Simulation summary

monoclinic HfO2(010) between TiN(001) electrodes, Hf atom (bonded to 6 O at 1.98 to 2.40 Å and 1 N at 2.51 Å; 3.7 Å from the defect's centre; 2.7 Å into the monoclinic HfO2(010) from the electrode's outer plane) at Ti on Hf's site (3.3 Å into the monoclinic HfO2(010) from the electrode's outer plane) in a stack
functional: LAK ΔSCF on r2SCAN geometries
remark: atoms' shifts narrowly missed their lab check; one small model of the interface; the stack has a lower, rebuilt form; includes a wider rearrangement of the stack; a final state screened by an electron from the metal, up to 1 eV under the poorly screened one; the oxide's binding energies are probably too high
Fermi-referenced Hf 4f binding energy of the solid minus the vacuum-referenced value for HfF4 gas: -7.80 eV